Simulation summary

Al3B2As4Sb (space group R3m) / PET-MAD-S 1.6 (machine-learned potential) / volume: 20.2 Å³ per atom